Simulation summary

ωB97M-V//r²SCAN+rVV10 run on a-SiO2 slab with 4.1 surface OH per nm², bis(ethylcyclopentadienyl)ruthenium adsorbed on a full inhibitor layer of 1,3-dimethylimidazol-2-ylidene (bound by IMe + H* → C5H9N2*; 0.7 per nm²), 1.45 nm² cell (remark: not checked against measurements; one patch of a glass that a learned potential made; the slab has a lower form) finished: molecular adsorption energy (negative if bound) = -1.04 eV
dielectric-dependent range-separated hybrid r²SCAN run on an adatom of Bi on free-standing monolayer 1T-HfSe2 (remark: depends on the cell's size; such values missed their lab check) finished: (0/1−) acceptor level above the valence band = 1.89 eV, (0/1−) acceptor level below the conduction band = 0.17 eV, position of the 0/-1 defect transition level relative to E_vac = -4.61 eV
RPBE//r²SCAN+rVV10 run on hydroxyl-terminated hexagonal La2O3(0001) with a surface OH density of 10.0 nm⁻², reaction O-Hf(C5H5)(NMe2)2* + H2O → O-Hf(C5H5)(NMe2)(OH)* + HNMe2 (co-reactant's ligand exchange; following O-H* + HfCp(NMe2)3 → O-Hf(C5H5)(NMe2)2* + HNMe2; the grafted Hf is bonded to one O and one OH of the surface), 1.20 nm² cell (remark: not checked against measurements; other bonds change too) finished: energy of the separated products relative to the separated reactants = -1.61 eV
HSE06 ΔSCF on r²SCAN+rVV10 geometries run on F-terminated amorphous Al2O3 (7.2 F nm⁻²), F atom (bonded to Si, and to Al of the surface; F-Si 1.81 Å, F-surface Al 1.76 Å; one of 2 alike) of intact adsorbed SiF4, coverage 0.90 per nm² (remark: its lab check passed, but had no case like this; one small patch, and a learned potential made the glass; the surface is metastable, as it has a lower form; at best metastable, as a reacted form is lower; a bond of the surface opens) finished: F 1s core ionization energy (relative to the vacuum level of the surface with no adsorbate, calibrated using one experimental peak) = 694.07 eV
one-shot HSE06 on r²SCAN+rVV10 orbitals and geometries run on Pca2_1 Hf0.5Zr0.5O2 (001) slab in vacuum (3 cation layers), polar axis c, Hf and Zr in alternate planes, 1×2 cell, with 1 × (O²⁻ added on the positive face and O²⁻ taken off on the negative face) per 53 Å² cell, faces named by its polarization as cut (remark: not checked against measurements; the film left that phase as it relaxed, and what it became depends on the search) finished: slab energy in excess of the bulk crystal divided by the total area of both surfaces = 1.316 J/m², total energy relative to the bulk m-phase (P21/c) = 790.5 meV per cation, reaction energy per pair of charges placed on the surfaces, relative to the clean slab (negative if favourable) = -5.567 eV
HSE06 run on AlN, point defect Se(N), charge -1 finished: on-site force constant of Se along the softest direction = 15.8 eV/Å², intermediate principal value of the onsite force-constant tensor Φ_ii of the selenium atom = 19.1 eV/Å², on-site force constant of Se along the stiffest direction = 19.5 eV/Å²
CCSD(T)//PBE0-D3(BJ) run on gas-phase reaction SnH2I2 → SnH2I + I finished: ΔH_diss(298 K) of the bond = 258.3 kJ/mol
BEEF-vdW + harmonic transition-state theory on rescaled rev-vdW-DF2 geometries and vibrations run on outward migration of nitrogen at Ir(111), the most weakly bound atom of an adsorbed layer of 10.3 N atoms/nm² (6 per cell), with the others left on the surface, from its most stable site up to 2.15 Å deep to that on the surface (remark: not checked against measurements) finished: base-10 logarithm of the rate constant in s⁻¹ at 200 °C = -5.3, base-10 logarithm of the rate constant in s⁻¹ at 300 °C = -2.1, base-10 logarithm of the rate constant in s⁻¹ at 400 °C = 0.2